Computed values

Formula; Symmetry; Case; Theory; Result
HfSiO₄; #141; complex of Ti substituting for Hf and F substituting for O, charge 0, Cs symmetry, local vibrational mode: the only one, mainly a stretch of Si-F, in a phonon gap; r²SCAN; "mode kinetic energy fraction on the defect F 0.55; fraction of the mode's kinetic energy on a Si atom 1.65 Å from the defect's F atom 0.36; angle of the mode eigenvector to the crystallographic c axis at the defect's fluorine atom 63 degrees"
zinc-blende InP; #216; complex of Sn substituting for In and a P-on-In antisite defect, charge +1, Cs symmetry, local vibrational mode: the 2nd highest of 11; r²SCAN; "mode kinetic energy fraction on the defect P 0.52; mode kinetic energy fraction on the largest contributor of the 3 P neighbors 2.26 Å from the defect's P 0.25; proportion of the mode's vibrational kinetic energy localised on one P neighbour 2.26 Å from the P of the defect (2nd highest of 3 such neighbours) 0.15; proportion of the mode's vibrational kinetic energy localized on one P neighbor 2.26 Å from the P of the defect (3rd highest of 3 such neighbors) 0.05; vibration angle of the defect's P atom from a ⟨110⟩ direction 14 degrees"
cubic Y₂O₃; -; complex of interstitial O and Al substituting for Y, charge -2, C1 symmetry, local vibrational mode: the 2nd highest of 5, mainly a stretch of O-Al; r²SCAN; "squared amplitude of the normalised mass-weighted eigenvector on one O atom at a distance of 1.79 Å from the defect Al 0.61; mode kinetic energy fraction on the defect Al 0.27; vibration angle of the defect's Al atom from a ⟨100⟩ direction 23 degrees"
zinc-blende GaAs; -; Li substituting for Ga, charge -2, Td symmetry, local vibrational mode: the only one, 3-fold degenerate; r²SCAN; mode kinetic energy fraction on the defect Li 0.93